Calculated properties

O dangling bond (backed by one Si) with added CH3 near the interface of SiO2 on Si(001) (model 2), a-SiO2 side of interface 2, d = 3.8 Å by HISS (remark: one site in one model; shallow levels aren't counted; a lower structure may be missing) -> most stable charge state over the full Si bandgap 0.00 e
surface reaction SiHCl3_ad → SiCl3_ad + H_ad on Si-terminated TaSi2(10-12) in the presence of 7.9 coadsorbed Cl per nm², periodic surface cell of 1.53 square nanometres by r2SCAN+rVV10//rev-vdW-DF2 (remark: the same calculation in rev-vdW-DF2 missed its lab check on clean surfaces' barriers; the surface itself rearranges; the layer rearranges into a lower form than its reference; counts from the reactant's rearranged layer; the top may be too high, as its layer is in a higher form than the reactant's; may include a further rebuilding of the surface) -> barrier height from the adsorbed reactant to the transition state 1.81 eV
MoI4 adsorbed on Si-terminated Mo3Si(110) precovered with 14.8 H per nm², 1.35 nm² cell by RPBE//rev-vdW-DF2 (remark: the same calculation in rev-vdW-DF2 missed its lab check on clean surfaces; the layer rearranges into a higher form than its reference, and a lower one may exist; an adsorbed state may be short-lived) -> adsorbate binding energy (negative = attractive) -1.09 eV
HfSi(s) formation via HfCl4(g) + 3/2 Si2H6(g) → HfSi(s) + 2 SiCl2(g) + 9/2 H2(g) by r2SCAN+rVV10//rev-vdW-DF2 (remark: this method missed its lab check, putting depositions too far uphill) -> reaction energy without zero-point or thermal corrections 3.89 eV, reaction free energy ΔG(T = 200 °C, pi = 1 bar for each gas) 1.45 eV, reaction free energy ΔG(T = 300 °C, pi = 1 bar for each gas) 0.99 eV, reaction free energy ΔG(T = 400 °C, pi = 1 bar for each gas) 0.53 eV
cubic Dy2O3, cerium at the dysprosium position, Wyckoff 8a site, 6-fold coordinated by O, mean neighbour distance 2.28 Å by DD-RSH-CAM (remark: not checked against measurements) -> maximum stable charge state 1 e, lower limit of the stable charge states -1 e
low quartz (SiO2), potassium-carbon pair (K_i–C_O), spin state with total moment 2 μB for defect charge +1 and 1 μB for defect charge 0, metastable form of the defect at charge 0 by r²SCAN (remark: this method missed its lab check) -> (0/+) level relative to the valence band maximum 3.25 eV, (0/+) level's depth below the conduction band minimum 3.36 eV
gallium zinc oxide (amorphous, 2 Ga per 1 Zn), O atom (bonded to 2 Ga and 1 Zn; 2.62 Å from the defect) at an O vacancy holding one H (charge -1; as H on metal; the missing O was bonded to 2 Ga and 2 Zn; nearest metals Ga at 1.8 Å, Zn at 2.1 Å, Zn at 2.1 Å, Ga at 2.4 Å and Ga at 3.3 Å) by HSE06 on r2SCAN geometries (remark: such values missed their lab check; a learned potential made the glass; metals trap two of the electrons; includes a lasting rearrangement of the glass) -> ¹⁷O quadrupole coupling constant (C_Q) 4.96 MHz
Ta2N (tantalum nitride) in #164, freestanding NW (wire axis ∥ [10-10], D = 0.82 nm), modeled as a periodic Ta14N7 cell of 21 atoms by RPBE on rescaled r2SCAN geometries (remark: another spin state competes) -> N(EF) 0.717 states/(eV atom)
amorphous phase of In-Ga-Zn-O with 1:4:1 cation stoichiometry, O atom (bonded to 1 In and 2 Ga; to 1 In, 2 Ga and 1 Zn without the defect; 3.44 Å from the defect) at interstitial H (charge +1; as a hydroxyl; nearest metals Ga at 2.2 Å, Zn at 2.4 Å, Ga at 2.7 Å, In at 2.8 Å and In at 2.9 Å) by r²SCAN (remark: such values missed their lab check; a learned potential made the glass) -> ¹⁷O quadrupole coupling constant (C_Q) 5.34 MHz, asymmetry parameter of the nuclear quadrupole interaction 0.57
solid Lu(C9H15O2)3(bipy) (C9H15O2 has SMILES CC(C)C(=O)C=C([O-])C(C)C), molecular crystal, SG P-1, 4 f.u./primitive cell, hypothetical packing modeled on the Er analog by r2SCAN-D4//rev-vdW-DF2 (remark: the same calculation in rev-vdW-DF2 missed its lab check on differences between like compounds) -> static sublimation energy without vibrational contributions 168.3 kJ mol⁻¹, enthalpy of sublimation at 298 K, estimated as the static sublimation energy minus 2RT 163.3 kJ mol⁻¹, D4 London dispersion contribution to the sublimation energy (no vibrations) 123.7 kJ mol⁻¹
amorphous phase of In-Ga-Zn-O with 5:1:6 cation stoichiometry, random atom, pristine by HSE06 ΔSCF on r2SCAN geometries (remark: not checked against measurements; a learned potential made the glass) -> mean O 1s core-level binding-energy shift over 56 sites (relative to the O mean in the defect-free film) -0.03 eV, XPS binding-energy shift of O 1s from the oxygen average in the defect-free film (lowest value among 56 sites) -0.76 eV, ΔBE(O 1s) relative to the O mean in the defect-free film (max of 56 sites) 0.97 eV, O 1s binding energy shift scatter (1σ, 56 sites) 0.31 eV, ΔBE(O 1s) vs. the defect-free film's O mean, avg. of the 3 sites bonded to 2 In + 1 Zn -0.40 eV, ΔBE(O 1s) vs. the defect-free film's O mean, avg. of the 11 sites bonded to 2 In + 2 Zn -0.03 eV
Sc2O3 glass, one Ne atom, deepest energy well in a single cell, centered 2.06 Å from the closest atom of the undisturbed matrix, with a closest contact of 2.33 Å between Ne and O by r2SCAN+rVV10 (remark: not checked against measurements; a learned potential made the glass) -> ΔE_sol (free gas → dissolved state, negative if exothermic) 1.05 eV, vibrational zero-point contribution to the solution energy E_sol 0.04 eV
B diffusion along the Σ3 (111)[1-10] symmetric tilt grain boundary in fcc Ir by RPBE (remark: the same calculation in r2SCAN missed its lab check) -> relative energy of substitutional B, referenced to the most stable B state there 0.55 eV, relative energy of interstitial B, referenced to the most stable B state there 0.00 eV
the transition state of the gas-phase protolysis Ta((CH3)3CN)(N(CH3)2)3 + CH3OH → Ta((CH3)3CN)(N(CH3)2)2(CH3O) + HN(CH3)2, singlet path by ωB97X-D3(BJ) -> magnitude of the imaginary wavenumber 555 cm^-1, Hirshfeld partial charge summed over the first reactant's atoms 0.04 e
gallium zinc oxide (amorphous, 1 Ga per 1 Zn), O atom (bonded to 1 Ga and 2 Zn; 3.97 Å from the defect) at an O vacancy holding two H (charge 0; as two H on metals; the missing O was bonded to 1 Ga and 2 Zn; nearest metals Ga at 1.8 Å, Zn at 2.0 Å, Zn at 2.1 Å, Zn at 2.8 Å and Zn at 3.7 Å) by r²SCAN (remark: such values missed their lab check; a learned potential made the glass) -> ¹⁷O quadrupole coupling constant (C_Q) 4.93 MHz, asymmetry parameter of the nuclear quadrupole interaction 0.41
reaction Sc(Me-amd)Cp2* → Sc(Me-amd)(Cp)* + (Cp)* on Al/Sc-terminated Al3Sc(111) precovered with 6.9 CH3 per nm², 2.03 nm² cell, Me-amd: N,N'-dimethylacetamidinate by harmonic transition-state theory on r2SCAN+rVV10//rev-vdW-DF2 (remark: the same calculation in rev-vdW-DF2 missed its lab check on clean surfaces' barriers; only an estimate, as no saddle converged; may be too fast, as any rise to the separated fragments isn't counted) -> 200 °C forward rate constant, log10(k/s⁻¹) -9.0, 300 °C forward rate constant, log10(k/s⁻¹) -5.4, 400 °C forward rate constant, log10(k/s⁻¹) -2.9, log10 of the reactive sticking coefficient at 300 °C, neglecting site blocking by the layer -18.5
θ-TaN(0001), with a full layer of NH in the places of the next N, reaction N-Ta(NtBu)(NEt2)2* + H → N-Ta(NtBu)(NEt2)(NEtCHMe)* + H2 (hydrogen abstraction by a radical; following N-H* + Ta(NtBu)(NEt2)3 → N-Ta(NtBu)(NEt2)2* + HNEt2; the grafted Ta is bonded to one N of the surface), 0.89 nm² cell by RPBE//r2SCAN+rVV10 (remark: not checked against measurements; a structure isn't fully relaxed; its electronic state is in doubt) -> energy of reaction between isolated reactants and isolated products -0.99 eV, reaction energy from separated reactants to separated products, best site found -1.81 eV, energy change from separated reactants to products still adsorbed on the surface -0.92 eV
amorphous phase of In-Ga-Zn-O with 1:2:1 cation stoichiometry, O atom (bonded to 2 In and 1 Zn at 1.91 to 2.07 Å), defect-free, melt-quenched sample 6 by LAK on r2SCAN geometries (remark: such values missed their lab check; a learned potential made the glass) -> ¹⁷O quadrupole coupling constant (C_Q) 3.68 MHz
4H-SiC (P63mc) with Ti on 6.25% of the Si sites (3.0×10²¹ cm⁻³), periodic array of neutral dopants, site beside 4 C (quasi-cubic), at the undoped r2SCAN lattice, site symmetry 3m, no spin-orbit coupling by LAK on r2SCAN geometries (remark: not checked against measurements; another form is close in energy, and other methods may prefer it) -> energy of the lowest split conduction-band-edge level in the doped crystal relative to the undoped edge -0.172 eV, spectral weight (split conduction band edge, lowest level) 46 %, dopant-induced shift of the second-lowest CBM sublevel -0.094 eV, spectral weight of the second-lowest sublevel of the split CBM 21 %, doping-induced shift of the third-lowest CBM sublevel 0.207 eV, spectral weight of the third-lowest level into which the conduction band edge splits 15 %
monoclinic P21/c phase of HfO2 with 6.25% of its cations replaced by Sr, one adjacent cation plane after another along the c axis of the polar phase, and 3.12% of its O atoms removed for charge neutrality, no applied stress or strain, modeled with a Hf30Sr2O62 cell by DFT-LDA (remark: not checked against measurements) -> relative energy (polar Pca2_1 phase = 0) -39.2 meV per formula unit
Co in #194, P bound to a monovacancy, FM, equilibrium vacancies, p(PH3) = p(H2) = 1 bar, compound formation neglected by PBEsol on rescaled RPBE geometries (remark: not checked against measurements; beyond the dilute limit, so only a formal value) -> log10 of the phosphorus solubility (atoms per host atom) at 100 °C 18.0, log10 of the phosphorus solubility (atoms per host atom) at 400 °C 10.7, log10 of the phosphorus solubility (atoms per host atom) at 800 °C 7.4
amorphous Al2O3 with 7.2 OH per nm², C atom (bonded to 2 H and 2 C; C-C 1.52 to 1.53 Å) of intact adsorbed BuPO3H2, coverage 0.45 per nm² by r2SCAN+rVV10 (remark: one small patch, and a learned potential made the glass; the surface is metastable, as it has a lower form) -> bonded C–H distance 1.09 Å, Δz above the uppermost heavy atom of the adsorbate-free surface 0.9 Å
SiFI(ads) → SiI(ads) + F(ads) on tetragonal MoSi2(110) (Mo/Si termination) by optB88-vdW//rev-vdW-DF2 (remark: the same calculation in rev-vdW-DF2 missed its lab check; only an estimate, as no saddle converged) -> barrier height from the adsorbed reactant to the transition state 0.98 eV
cleavage of the Ge–F bond in Ge(OH)3-F by aqueous HF, explicit solvation by 3 further H2O, 1 mol dm⁻³ etchant, by an associative mechanism by LC-ωPBE-D3(BJ)/SMD//B3LYP-D4 (remark: this method missed its lab check; the change with temperature is unreliable) -> common logarithm of the transition-state theory (TST) rate per bond per second in 1 molar etchant at 80 °C 6.9
gallium zinc oxide (amorphous, 5 Ga per 1 Zn), metal atom (of those within 4 Å) whose 1s level changes most at an O vacancy (charge +2) by LAK on r2SCAN geometries (remark: such values missed their lab check; a learned potential made the glass; most sites include a lasting rearrangement of the glass) -> average absolute value of e²qQ/h (C_Q) for ⁶⁷Zn at 7 such sites occupied by zinc 30.4 MHz, unsigned ⁶⁷Zn QCC (C_Q), min. over 7 Zn sites 17.8 MHz, upper end of the range of ⁶⁷Zn C_Q magnitudes across 7 sites occupied by zinc 45.9 MHz, 1σ variation over 7 Zn sites in the unsigned ⁶⁷Zn NMR quadrupolar coupling C_Q 13.0 MHz
Al substituting for W at the coincidence interface of tetragonal WSi2(110) with N-terminated TiN(111), 1 solute per 0.71 nm², 4:9 surface unit cell match, twist angle 0.2°, TiN strain 1.2% and 0.4% by r²SCAN (remark: not checked against measurements; an idealized interface, with no sites tried inside the TiN; the solute relaxes over 1 Å off that site) -> ΔE_seg for the lowest-energy segregation site, bulk WSi2 substitutional reference (negative = attractive) -4.53 eV
an Al vacancy near the interface of pseudomorphic Al0.5Ga0.5N on GaN(0001), 3.5 Å into the Al0.5Ga0.5N from interface 2, the N face, (000-1), of GaN against Al0.5Ga0.5N, at a site bonded to 4 N by HISS (remark: one site in one model; a metastable level in HSE06; the defect moves or rebonds away from this site; a broken-symmetry spin state; the same calculation in HSE06 missed its lab check) -> energy of the +2/+1 transition level relative to the valence-band edge of GaN 0.31 eV
m-ZrO2, hydrogen-niobium pair (H_i–Nb_Zr), charge +1, spin 1/2, about C1 symmetry, nucleus: H with 1 O at 0.98 Å and 1 Nb at 2.34 Å, part of the defect, 2.34 Å from the atom with the most spin by r2SCAN on HSE06 geometries -> ¹H Fermi contact coupling 17.5 MHz, T(¹H) (A∥ = A_iso + 2T) 5.16 MHz, atomic spin population (Voronoi partitioning) 0.017 electrons
a 3-atom Co cluster on bare hexagonal La2O3(0001), lowest form found, unreacted with the surface by rev-vdW-DF2 (remark: the same calculation in r2SCAN+rVV10 missed its lab check) -> energy released per atom when isolated adatoms aggregate into the cluster (positive if exothermic) 1.61 eV, single-atom removal energy, referenced to an isolated adatom on the surface 2.61 eV, energy per atom relative to the bulk metal 2.06 eV, Eb/n relative to isolated gas-phase atoms (positive = bound) 3.11 eV
amorphous phase of In-Ga-Zn-O with 3:2:1 cation stoichiometry, In atom (bonded to 5 O; 2.99 Å from the defect) at interstitial H (charge +1; as a hydroxyl; nearest metals Ga at 2.2 Å, Ga at 2.4 Å, Zn at 2.5 Å, In at 3.0 Å and In at 3.0 Å) by r²SCAN (remark: such values missed their lab check, which had only other elements; a learned potential made the glass) -> C_Q(¹¹⁵In) 257 MHz, asymmetry parameter of the nuclear quadrupole interaction 0.43
amorphous InGaZnO4 quenched at 3 K/ps, Zn atom (bonded to 4 O; 2.63 Å from the defect) at interstitial H (charge -1; as a hydroxyl; nearest metals Ga at 2.4 Å, Ga at 2.4 Å, Zn at 2.6 Å, Ga at 3.2 Å and Ga at 3.3 Å) by r²SCAN (remark: not checked against measurements; a learned potential made the glass; it may ionize in a larger cell; metals trap two of the electrons, and in HSE06 such forms are almost never as stable as charge +1; without the cell's charged background, about 0.2 eV higher per unit of positive charge; with the core hole its sign may differ) -> Zn 1s XPS binding energy shift (initial-state approximation) referenced to the mean of all Zn sites in the defect-free film -0.10 eV, initial-state ΔBE(Zn 1s) vs. the same atom without the defect 0.15 eV
β-Si3N4(0001) surface with 6.0 NH2 and 6.0 NH groups per nm², surface N atom (bonded to H and Si, and to Ta of the adsorbate; accepting an H bond from N, donating an H bond to N; level with the adsorbate-free surface's top heavy atom) beside the adsorbed product of the step N-Ta(NtBu)(NEt2)2* + NH3 → N-Ta(NtBu)(NH2)(NEt2)* + HNEt2 (earlier: Ta(NtBu)(NEt2)3 binds at N-H and loses NEt2 as HNEt2), coverage 0.67 × 10¹⁴ cm⁻² by r2SCAN+rVV10 (remark: the product may have lower forms) -> bonded N–H distance 1.03 Å, bonded N–Si distance 1.72 Å, d(N–Ta_ads) 2.00 Å, accepted H-bond length (H···acceptor, N donor) 2.36 Å, d(H···N) of the donated H-bond 2.00 Å